First-principles data

Task: estimate the r2SCAN+D4 result for Ba2SrCaBi2Br2 (R3m) (remark: doubtful).
Answer: electron effective mass m* 0.79 m₀

Task: estimate the r²SCAN result for Cd4HgTe5 (cadmium mercury telluride) (Imm2).
Answer: electron effective mass m* 0.07 m₀

Task: estimate the r²SCAN result for CsKAgAs (Ama2).
Answer: electron effective mass m* 0.29 m₀

Q: What does r²SCAN give for AuAs3O8 (C2/m)?
A: The electron effective mass m* is 0.61 m₀.

Q: What does GLLB-SC give for Hf2GePtS8 (C2/m)?
A: The electron effective mass m* is 0.41 m₀.

Task: estimate the mTASK result for YGe2TaO8 (I-4m2).
Answer: electron effective mass m* 2.18 m₀

Q: What does r²SCAN give for La3YSc4S12 (Pm)?
A: The electron effective mass m* is 0.98 m₀.

Q: What does mBJ give for SrCdWMoO8 (I-4)?
A: The electron effective mass m* is 1.67 m₀.

Task: estimate the HISS result for Zn2Sn2As3Sb (C2).
Answer: electron effective mass m* 0.06 m₀

Task: estimate the HSE06+D3(BJ) result for HfSn2SSe5 (P3m1).
Answer: electron effective mass m* 0.39 m₀

Task: estimate the GGA-PBEsol result for Mg2SiTe2Se2 (Fmm2).
Answer: electron effective mass m* 0.65 m₀

Q: What does DFT-LDA give for InGaAl2Sb4 (Cm) (remark: doubtful: the gap is so narrow that the bands may be inverted)?
A: The electron effective mass m* is 0.03 m₀.

Task: estimate the GGA-PBEsol result for Zr3TiSe8 (zirconium titanium selenide) (Cm) (remark: doubtful: the gap is so narrow that the bands may be inverted).
Answer: electron effective mass m* 0.31 m₀

Task: estimate the GGA-PBEsol result for Ga5P4Sb (Cm).
Answer: electron effective mass m* 0.25 m₀

Task: estimate the r²SCAN result for Ba3CaTe4 (barium calcium telluride) (Cmmm) (remark: doubtful).
Answer: electron effective mass m* 0.39 m₀

Q: What does SG4 give for K2InGaH4 (potassium indium gallium hydride) (Amm2)?
A: The electron effective mass m* is 0.13 m₀.

Task: estimate the DFT-LDA result for Na3Ag2AuCl6 (sodium silver gold chloride) (C2/m).
Answer: electron effective mass m* 0.52 m₀

Task: estimate the r²SCAN result for Mg4ZnS5 (magnesium zinc sulfide) (I4/m).
Answer: electron effective mass m* 0.43 m₀

Task: estimate the GGA-PBEsol result for RbNaCdS2 (rubidium sodium cadmium sulfide) (I-4m2).
Answer: electron effective mass m* 0.23 m₀

Q: What does r²SCAN give for Cs2Li4LaAcAs4 (C2/m) (remark: doubtful)?
A: The electron effective mass m* is 0.47 m₀.

Q: What does DFT-LDA give for Ga5P4As (R3m) (remark: doubtful)?
A: The electron effective mass m* is 0.19 m₀.

Task: estimate the MS1 result for Zn2AlNO2 (Cmc2_1).
Answer: electron effective mass m* 0.27 m₀

Q: What does r²SCAN give for PbGe2Te3 (Cm)?
A: The electron effective mass m* is 0.21 m₀.

Q: What does r²SCAN give for cesium pentafluoroaluminate (Cs2AlF5) (P4/mmm)?
A: The electron effective mass m* is 0.66 m₀.